K3BiP2S8 (space group P212121) by r²SCAN+rVV10 → formation energy from the elements -0.89 eV per atom
PdK2F8 (space group C2/m, No. 12) by r²SCAN → formation energy from the elements -1.82 eV per atom
Tl2CuHgCl6 (space group C2/m) by r²SCAN+U+rVV10 → formation energy from the elements -0.93 eV per atom
GaPdPt2 (space group P4/mmm, No. 123) by r²SCAN → formation energy from the elements -0.46 eV per atom
HfBaSb2 (space group R-3m, No. 166) by r²SCAN+rVV10 → formation energy from the elements -0.93 eV per atom
C18H24Au2Cl2N8P2 (space group P-1) by r²SCAN+rVV10 → formation energy from the elements -0.08 eV per atom
TiNpBa2S6 (space group Fm-3m, No. 225) by r²SCAN+rVV10 → formation energy from the elements -2.00 eV per atom
C20H18N2O8 (space group P-1, No. 2) by r²SCAN+rVV10 → formation energy from the elements -0.34 eV per atom
Ni3Y4Ge8 (space group Pmm2, No. 25) by r²SCAN → formation energy from the elements -0.73 eV per atom
Ag5Pt7 (space group Pmm2, No. 25) by r²SCAN → formation energy from the elements -0.03 eV per atom
CsGdFeO3 (space group P21/m) by r²SCAN+U → formation energy from the elements -2.33 eV per atom
C7H8Br2 (space group P-1, No. 2) by r²SCAN+rVV10 → formation energy from the elements -0.05 eV per atom
ZnRhCrTi (space group F-43m, No. 216) by r²SCAN → formation energy from the elements -0.46 eV per atom
PaV3O6 (space group R3) by r²SCAN+U → formation energy from the elements -2.85 eV per atom
AlAgCa2 (space group P4/mmm, No. 123) by r²SCAN → formation energy from the elements -0.23 eV per atom
C32H32N2O4S4 (space group P-1, No. 2) by r²SCAN+rVV10 → formation energy from the elements -0.13 eV per atom
Rb2Ag2HfSe4 (space group C222) by r²SCAN+rVV10 → formation energy from the elements -1.11 eV per atom
WTe4Cl (space group P-1, No. 2) by r²SCAN+rVV10 → formation energy from the elements -0.25 eV per atom
FeZr2P (space group P2_1/m, No. 11) by r²SCAN → formation energy from the elements -0.82 eV per atom
Rh5NiY6 (space group Cmmm, No. 65) by r²SCAN → formation energy from the elements -0.78 eV per atom
C14H14Br4Hg2S2 (space group C2/c) by r²SCAN+rVV10 → formation energy from the elements -0.10 eV per atom
Ga5Co2Y (space group Immm, No. 71) by r²SCAN → formation energy from the elements -0.35 eV per atom
C4H5N3I2 (space group P-1, No. 2) by r²SCAN+rVV10 → formation energy from the elements 0.11 eV per atom
LaYSn6 (space group P4/mmm) by r²SCAN → formation energy from the elements -0.48 eV per atom